When H_i defect in amorphous In-Ge oxide, cation ratio In:Ge = 5:1 (155-atom model no. 4) is calculated with r²SCAN + transition-state theory (remark: a learned potential made the glass; the activation energy is too high, to judge by measurements on In-Ga-Zn oxides), the log10(D [cm²/s]) (q = +1, T = 100 °C) is -17.6, the log10(D [cm²/s]) (q = +1, T = 200 °C) is -14.3, the log10(D [cm²/s]) (q = +1, T = 300 °C) is -12.2 and the log10(D [cm²/s]) (q = +1, T = 400 °C) is -10.8.
We ran HSE06 (relaxed in HSE06) + transition-state theory with r²SCAN prefactors on oxygen vacancy in amorphous mixed Ga–Zn oxide, metal ratio Ga:Zn = 5:1 (174-atom model no. 5) (remark: a learned potential made the glass; not checked against measurements; the highest saddle's energy is only estimated; corrected for the glass's own relaxation) and found that its log10(D [cm²/s]) (q = +2, T = 100 °C) is -20.2, its log10(D [cm²/s]) (q = +2, T = 200 °C) is -16.4, its log10(D [cm²/s]) (q = +2, T = 300 °C) is -13.9 and its log10(D [cm²/s]) (q = +2, T = 400 °C) is -12.1.
When oxygen vacancy in amorphous In–Ga–Zn–O (In:Ga:Zn = 1:1:2) (162-atom model no. 4) is calculated with HSE06 + transition-state theory with r²SCAN prefactors (remark: a learned potential made the glass; not checked against measurements; corrected for the glass's own relaxation), the log10(D [cm²/s]) (q = +2, T = 100 °C) is -17.8, the log10(D [cm²/s]) (q = +2, T = 200 °C) is -14.5, the log10(D [cm²/s]) (q = +2, T = 300 °C) is -12.3 and the log10(D [cm²/s]) (q = +2, T = 400 °C) is -10.8.
We ran HSE06 + transition-state theory with r²SCAN prefactors on amorphous indium gallium zinc oxide (In:Ga:Zn = 2:1:2 in atomic ratio) with interstitial hydrogen (161-atom model no. 2) (remark: a learned potential made the glass; the activation energy is too high, to judge by measurements) and found that its log10(D [cm²/s]) (q = +1, T = 100 °C) is -20.5, its log10(D [cm²/s]) (q = +1, T = 200 °C) is -16.3, its log10(D [cm²/s]) (q = +1, T = 300 °C) is -13.5 and its log10(D [cm²/s]) (q = +1, T = 400 °C) is -11.6.
We ran DD-PBE0 + transition-state theory with r²SCAN prefactors on an O vacancy in amorphous In-Ga-Zn oxide (In:Ga:Zn = 1:3:6) (154-atom sample no. 8) (remark: a learned potential made the glass; not checked against measurements) and found that its log₁₀(D / cm² s⁻¹) at 100 °C for EF = E_CBM, including trapping at q = 0 is -28.4.
When interstitial H in amorphous Ga-Zn oxide (Ga:Zn = 2:1) (168-atom sample no. 8) is calculated with r²SCAN + transition-state theory (remark: a learned potential made the glass; the activation energy is too high, to judge by measurements), the log10(D [cm²/s]) (q = +1, T = 100 °C) is -17.4, the log10(D [cm²/s]) (q = +1, T = 200 °C) is -14.0, the log10(D [cm²/s]) (q = +1, T = 300 °C) is -11.8 and the log10(D [cm²/s]) (q = +1, T = 400 °C) is -10.3.
We ran DD-PBE0 + transition-state theory with r²SCAN prefactors on amorphous indium hafnium zinc oxide (In:Hf:Zn = 3:1:2 in atomic ratio) with interstitial hydrogen (mean value over samples) (remark: a learned potential made the glass; the activation energy is too high, to judge by measurements on In-Ga-Zn oxides) and found that its log₁₀(D / cm² s⁻¹) at 100 °C for EF = E_CBM, including trapping at q = -1 is -21.0, its log₁₀(D / cm² s⁻¹) at 200 °C for EF = E_CBM, including trapping at q = -1 is -16.8, its log₁₀(D / cm² s⁻¹) at 300 °C for EF = E_CBM, including trapping at q = -1 is -14.1 and its log₁₀(D / cm² s⁻¹) at 400 °C for EF = E_CBM, including trapping at q = -1 is -12.2.
When an O vacancy in amorphous Ga-Zn oxide (Ga:Zn = 1:5) (150-atom sample no. 1) is calculated with r²SCAN + transition-state theory (remark: a learned potential made the glass; not checked against measurements), the log₁₀(D / cm² s⁻¹) at 100 °C for EF = E_CBM, including trapping at q = 0 is -20.5, the log₁₀(D / cm² s⁻¹) at 200 °C for EF = E_CBM, including trapping at q = 0 is -16.5, the log₁₀(D / cm² s⁻¹) at 300 °C for EF = E_CBM, including trapping at q = 0 is -13.8 and the log₁₀(D / cm² s⁻¹) at 400 °C for EF = E_CBM, including trapping at q = 0 is -12.0.
When H_i defect in amorphous Sn-Zn oxide, cation ratio Sn:Zn = 1:1 (155-atom model no. 5) is calculated with r²SCAN + transition-state theory (remark: a learned potential made the glass; the activation energy is too high, to judge by measurements on In-Ga-Zn oxides), the log10(D [cm²/s]) (q = +1, T = 100 °C) is -17.4, the log10(D [cm²/s]) (q = +1, T = 200 °C) is -14.1, the log10(D [cm²/s]) (q = +1, T = 300 °C) is -11.9 and the log10(D [cm²/s]) (q = +1, T = 400 °C) is -10.4.
We ran HSE06 (relaxed in HSE06) + transition-state theory with r²SCAN prefactors on amorphous indium tungsten zinc oxide (In:W:Zn = 3:1:2 in atomic ratio) with interstitial hydrogen (155-atom model no. 2) (remark: a learned potential made the glass; the activation energy is too high, to judge by measurements on In-Ga-Zn oxides) and found that its log₁₀(D / cm² s⁻¹) at 100 °C for EF = E_CBM, including trapping at q = -1 is -22.4, its log₁₀(D / cm² s⁻¹) at 200 °C for EF = E_CBM, including trapping at q = -1 is -17.8, its log₁₀(D / cm² s⁻¹) at 300 °C for EF = E_CBM, including trapping at q = -1 is -14.7 and its log₁₀(D / cm² s⁻¹) at 400 °C for EF = E_CBM, including trapping at q = -1 is -12.6.
When amorphous indium gallium zinc oxide (In:Ga:Zn = 1:4:1 in atomic ratio) with interstitial hydrogen (174-atom model no. 5) is calculated with HSE06 (relaxed in HSE06) + transition-state theory with r²SCAN prefactors (remark: a learned potential made the glass; the activation energy is too high, to judge by measurements), the log10(D [cm²/s]) (q = +1, T = 100 °C) is -20.1, the log10(D [cm²/s]) (q = +1, T = 200 °C) is -16.1, the log10(D [cm²/s]) (q = +1, T = 300 °C) is -13.4 and the log10(D [cm²/s]) (q = +1, T = 400 °C) is -11.6.
When amorphous indium tin zinc oxide (In:Sn:Zn = 4:1:1 in atomic ratio) with interstitial hydrogen (mean value over samples) is calculated with r²SCAN + transition-state theory (remark: a learned potential made the glass; the activation energy is too high, to judge by measurements on In-Ga-Zn oxides), the log₁₀(D / cm² s⁻¹) at 100 °C for EF = E_CBM, including trapping at q = -1 is -16.9, the log₁₀(D / cm² s⁻¹) at 200 °C for EF = E_CBM, including trapping at q = -1 is -13.6, the log₁₀(D / cm² s⁻¹) at 300 °C for EF = E_CBM, including trapping at q = -1 is -11.5 and the log₁₀(D / cm² s⁻¹) at 400 °C for EF = E_CBM, including trapping at q = -1 is -10.0.